Benchmark for TaAl3 (I4/mmm)

Lattice constant a. Calculations give 3.867 Å with GGA-PBEsol. In the lab it is 5.42 Å (TiAl3 type (D0_22), face-centred F4/mmm cell) and 5.433 Å (TiAl3 type (D0_22), face-centred tetragonal cell).

Lattice constant c. Calculations give 16.68 Å with GGA-PBEsol. Measurements give 8.553 Å (TiAl3 type (D0_22), face-centred tetragonal cell) and 8.54 Å (TiAl3 type (D0_22), face-centred F4/mmm cell).